Computed values

r2SCAN meta-GGA run on CrMo₃V₂ (space group Cmmm) finished: states at the Fermi level per eV per atom of its element (V 3d) = 0.51, states at the Fermi level per eV per atom of its element (Mo 4d) = 0.35, states at the Fermi level per eV per atom of its element (Cr 3d) = 0.47
r2SCAN meta-GGA run on B₂Fe₃Nb (space group Cmmm) finished: states at the Fermi level per eV per atom of its element (Nb 4d) = 0.78, states at the Fermi level per eV per atom of its element (Fe 3d) = 0.89, states at the Fermi level per eV per atom of its element (B 2p) = 0.10
r2SCAN meta-GGA run on Au₁₂Mg₃Sc (space group P4/mmm) finished: states at the Fermi level per eV per atom of its element (Sc 3d) = 0.92, states at the Fermi level per eV per atom of its element (Au 5d) = 0.097
r2SCAN meta-GGA run on B₁₂Tb (space group Fm3̄m) finished: states at the Fermi level per eV per atom of its element (Tb 5d) = 0.21, states at the Fermi level per eV per atom of its element (B 2p) = 0.059
r2SCAN+rVV10 run on Ge₃La₈SbTe₄ (space group R3̄m) finished: states at the Fermi level per eV per atom of its element (La 5d) = 0.29, states at the Fermi level per eV per atom of its element (La 4f) = 0.033, states at the Fermi level per eV per atom of its element (Ge 4s) = 0.001, states at the Fermi level per eV per atom of its element (Ge 4p) = 0.089, states at the Fermi level per eV per atom of its element (Sb 5s) = 0.001, states at the Fermi level per eV per atom of its element (Sb 5p) = 0.045
r2SCAN meta-GGA run on Ca₈GaIr₂ (space group C2/m) finished: states at the Fermi level per eV per atom of its element (Ca 3d) = 0.55, states at the Fermi level per eV per atom of its element (Ir 5d) = 0.24, states at the Fermi level per eV per atom of its element (Ga 4s) = 0.023, states at the Fermi level per eV per atom of its element (Ga 4p) = 1.64
r2SCAN meta-GGA run on Ca3Ag2Ga7 (space group R-3m) finished: states at the Fermi level per eV per atom of its element (Ca 3d) = 0.35, states at the Fermi level per eV per atom of its element (Ag 4d) = 0.045, states at the Fermi level per eV per atom of its element (Ga 4s) = 0.063, states at the Fermi level per eV per atom of its element (Ga 4p) = 0.32
r2SCAN meta-GGA run on Ag₃Al₅Sr₂ (space group Ibam) finished: states at the Fermi level per eV per atom of its element (Sr 4d) = 0.50, states at the Fermi level per eV per atom of its element (Ag 4d) = 0.065, states at the Fermi level per eV per atom of its element (Al 3p) = 0.48
r2SCAN+rVV10 run on La₂SSe (space group R3̄m) finished: states at the Fermi level per eV per atom of its element (La 5d) = 0.69, states at the Fermi level per eV per atom of its element (La 4f) = 0.17, states at the Fermi level per eV per atom of its element (Se 4p) = 0.060, states at the Fermi level per eV per atom of its element (S 3p) = 0.046
r2SCAN meta-GGA run on C₄RhY₃ (space group Immm) finished: states at the Fermi level per eV per atom of its element (Y 4d) = 0.47, states at the Fermi level per eV per atom of its element (Rh 4d) = 0.52, states at the Fermi level per eV per atom of its element (C 2p) = 0.31
r2SCAN meta-GGA run on SnZn₅Zr₆ (space group Immm) finished: states at the Fermi level per eV per atom of its element (Zr 4d) = 1.17, states at the Fermi level per eV per atom of its element (Zn 3d) = 0.012, states at the Fermi level per eV per atom of its element (Sn 5s) = 0.016, states at the Fermi level per eV per atom of its element (Sn 5p) = 0.24
r2SCAN meta-GGA run on GaLaPd₂Si (space group P4/nmm) finished: states at the Fermi level per eV per atom of its element (La 5d) = 0.95, states at the Fermi level per eV per atom of its element (La 4f) = 0.094, states at the Fermi level per eV per atom of its element (Pd 4d) = 0.31, states at the Fermi level per eV per atom of its element (Ga 4s) = 0.032, states at the Fermi level per eV per atom of its element (Ga 4p) = 0.63, states at the Fermi level per eV per atom of its element (Si 3p) = 0.67